Relaxed structures from a DFT study of these cases:
- a Si dangling bond (backed by three N) with P in place of the Si near the interface of SiO2 on Si3N4 (model 2)
- a Si dangling bond (backed by three N) near the interface of SiO2 on Si3N4 (model 2)

They can include metastable forms and reference structures, such as a clean host or a free molecule. Learned potentials proposed many of the starting structures, and made any amorphous part.

A periodic cell (H16N81O72PSi93, charge +2), relaxed in HSE06:
263
Lattice="11.3 0 0 0 11.3 0 -0.2279 0.9257 25.4412" pbc="T T T"
Si 1.529 0.66 0.135
O 9.871 2.135 0.104
O 3.116 3.395 0.125
O 10.489 9.268 0.119
H 6.323 5.019 0.354
H 2.443 9.169 0.67
N 7.239 5.169 0.758
O 10.684 6.547 0.833
Si 8.72 1.283 0.889
N 2.097 5.82 0.863
H 7.615 8.988 0.905
O 2.925 0.929 0.964
H 2.631 6.632 1.147
N 0.348 0.156 1.244
N 6.99 8.275 1.239
Si 0.245 9.706 1.279
N 7.354 2.339 1.354
Si 3.109 2.468 1.456
N 1.849 9.097 1.487
N 9.591 4.223 1.558
Si 7.325 6.612 1.658
Si 7.892 3.945 1.783
H 5.67 0.426 1.901
N 1.592 2.992 2.216
Si 1.736 4.805 2.196
Si 10.197 5.732 2.166
Si 6.021 1.773 2.383
N 9.225 0.828 2.501
N 4.503 2.723 2.475
Si 5.89 8.332 2.55
N 5.897 6.649 2.566
Si 10.814 0.183 2.756
N 8.743 6.499 2.756
N 10.821 9.76 2.826
N 4.333 8.9 2.928
N 0.374 5.531 3.041
Si 2.691 9.306 2.989
H 5.332 5.987 3.054
H 2.773 0.36 3.237
H 10.101 9.139 3.155
N 7.496 4.248 3.487
N 2.769 4.874 3.575
N 2.83 10.844 3.82
Si 1.125 2.436 3.87
Si 3.803 3.509 3.914
Si 8.466 1.225 3.988
N 6.8 1.725 3.966
N 0.28 0.937 4.106
N 6.474 8.902 4.131
Si 8.169 5.661 4.16
N 1.967 8.281 4.173
H 0.993 8.556 4.274
Si 1.23 5.063 4.474
N 2.682 2.388 4.584
Si 4.809 8.792 4.599
Si 6.714 3.319 4.7
N 0.371 3.618 4.905
N 9.194 2.434 5.053
N 5.059 3.745 5.059
N 9.577 5.447 5.201
N 4.252 7.209 5.196
N 8.85 11.262 5.188
N 7.042 6.384 5.29
Si 7.315 8.107 5.361
Si 3.348 11.131 5.447
Si 2.591 7.415 5.482
N 8.999 8.227 5.537
Si 10.096 3.825 5.585
Si 0.43 0.268 5.751
N 1.752 5.916 5.8
N 4.257 9.776 5.863
Si 9.463 9.838 5.931
N 11.204 9.901 5.914
N 4.284 1.094 6.215
Si 2.853 2.022 6.226
Si 5.52 6.7 6.16
N 1.978 0.499 6.341
Si 9.218 1.259 6.287
N 7.356 3.779 6.257
Si 9.583 6.774 6.362
N 6.25 8.21 6.742
Si 4.877 3.848 6.807
N 10.776 1.138 6.927
N 2.073 8.03 7.058
Si 0.535 8.808 7.105
N 3.2 3.465 7.155
N 11.017 7.221 7.175
Si 5.321 9.568 7.222
Si 7.218 5.191 7.283
N 5.463 5.446 7.306
Si 1.273 6.466 7.313
N 10.185 3.793 7.41
N 8.813 10.023 7.518
N 6.14 11.042 7.539
Si 5.045 1.06 7.716
N 8.216 1.43 7.657
Si 7.303 2.846 7.721
N 8.604 6.171 7.65
N 5.636 2.641 7.835
Si 10.853 2.359 8.113
H 8.997 9.255 8.147
Si 7.714 11.149 8.126
Si 9.265 4.806 8.514
H 11.062 10.495 8.483
N 1.134 2.671 8.643
Si 2.385 3.807 8.594
N 0.17 9.574 8.583
N 7.711 4.141 8.734
N 1.842 5.495 8.672
N 4.591 9.356 8.727
H 4.105 8.479 8.915
N 4.297 0.799 9.306
H 7.75 10.943 9.557
N 10.389 1.898 9.839
Si 4.497 10.513 9.942
N 10.08 5.221 10.002
N 3.227 3.439 10.139
Si 2.248 6.41 10.058
N 3.728 7.279 10.125
Si 0.184 8.939 10.117
Si 0.75 2.173 10.232
H 4.614 6.842 10.327
N 1.397 7.85 10.412
Si 3.605 1.782 10.516
N 9.906 8.175 10.719
N 1.98 1.175 10.81
H 7.209 2.122 11.043
Si 9.809 6.518 10.978
N 3.096 10.084 10.96
Si 2.918 8.414 11.149
N 7.891 1.399 11.242
N 0.275 10.23 11.178
N 5.758 10.622 11.17
Si 9.502 1.947 11.349
N 0.715 3.495 11.303
Si 2.305 3.981 11.515
Si 10.687 4.453 11.507
O 8.062 6.911 11.476
N 8.594 10.1 11.494
N 2.214 5.631 11.595
Si 1.77 11.01 11.588
P 8.636 8.501 11.697
Si 7.272 11.21 11.763
N 4.468 1.587 12.1
Si 10.192 10.603 12.053
N 9.476 3.475 12.151
N 10.693 6.012 12.336
O 4.618 5.49 12.423
N 10.364 0.942 12.454
Si 5.106 11.326 12.604
O 7.045 4.183 12.784
N 3.148 7.898 12.753
O 2.754 3.402 12.942
Si 3.194 6.217 12.867
N 8.276 8.294 13.268
N 1.579 11.288 13.32
Si 5.704 4.849 13.398
Si 7.785 6.634 13.414
N 6.656 11.277 13.4
Si 3.991 2.545 13.477
Si 8.516 3.907 13.475
H 3.475 8.53 13.464
O 4.057 10.516 13.499
N 10.375 10.123 13.691
Si -0.028 11.614 13.842
O 6.332 6.292 13.981
N 8.872 5.521 14.058
Si 10.44 6.274 14.076
O 5.035 3.601 14.177
O 2.871 5.744 14.375
Si 2.928 11.325 14.351
Si 9.303 9.112 14.471
O 3.534 1.512 14.617
O 8.607 2.846 14.675
O 10.14 7.734 14.783
O 0.325 5.639 14.922
Si 6.922 10.989 15.089
O 0.036 0.938 15.285
O 8.229 9.962 15.346
Si 1.818 5.532 15.589
O 5.624 10.272 15.736
O 2.897 10.582 15.764
O 7.099 1.11 15.863
Si 8.21 2.255 16.163
O 1.867 4.04 16.187
Si 4.251 10.141 16.59
O 2.149 6.661 16.684
Si 10.922 0.901 16.869
O 9.383 1.393 16.878
O 4.003 8.593 16.919
O 7.776 3.559 17.027
O 2.993 1.997 17.356
O 8.974 5.988 17.405
O 0.431 2.118 17.508
Si 1.765 3.025 17.451
O 10.624 8.097 17.534
O -0.022 10.717 17.452
Si 2.921 7.674 17.7
O 4.35 11.078 17.884
Si 7.86 4.909 17.963
O 6.373 5.58 18.069
Si 10.072 6.777 18.332
O 1.752 8.696 18.295
Si 0.198 9.282 18.251
Si 3.752 1.141 18.495
O 3.91 6.785 18.661
O 1.768 3.883 18.8
O 0.06 5.877 18.751
O 4.94 2.081 19.037
Si 5.226 5.955 19.195
O 8.467 4.556 19.404
O 2.719 0.797 19.701
Si 0.806 4.794 19.724
O 9.374 7.314 19.69
O 10.82 9.489 19.721
O 4.663 4.571 19.813
O 8.744 2.12 20.106
Si 4.931 3.074 20.321
O 10.897 3.872 20.323
Si 9.296 3.64 20.444
O 5.99 6.741 20.392
Si 9.85 8.532 20.647
O 1.853 5.457 20.761
O 6.401 11.776 20.798
Si 7.452 1.698 21.003
O 6.407 2.966 20.988
Si 2.93 1.147 21.279
O 3.719 2.589 21.308
O 8.512 9.193 21.271
O 10.779 7.971 21.842
O 8.87 4.021 21.941
O 3.961 11.354 21.901
Si 5.893 6.512 22.008
O 1.507 1.114 22.052
Si 2.646 6.047 22.075
Si 5.55 11.335 22.147
O 4.269 6.255 22.206
O 2.097 7.56 22.171
O 8.146 1.332 22.427
O 6.094 9.873 22.419
O 6.619 5.211 22.605
Si 7.507 9.116 22.561
O 1.102 9.932 22.562
O 6.857 7.632 22.725
Si 0.809 8.361 22.675
Si 0.779 11.404 23.116
Si 7.905 4.44 23.175
O 2.13 5.057 23.242
O 10.471 11.545 23.374
O 5.865 0.956 23.465
Si 7.329 1.583 23.806
O 8.377 9.818 23.766
O 7.243 3.178 23.957
O 8.892 5.185 24.215
O 0.575 7.984 24.212
Si 9.35 10.96 24.442
O 1.05 2.839 24.563
Si 1.566 4.385 24.587
O 1.499 11.617 24.565
N 0.156 5.264 25.089
N 8.245 12.205 25.119
Si 9.867 4.664 25.423
Si 0.43 6.947 25.409
